Ir1 Mg2 (I4/mmm, no. 139) by r2SCAN meta-GGA -> bulk modulus B_0 84 GPa
Ag3 Ge2 Na1 O6 (P63/mcm, no. 193) by r2SCAN meta-GGA -> bulk modulus B_0 135 GPa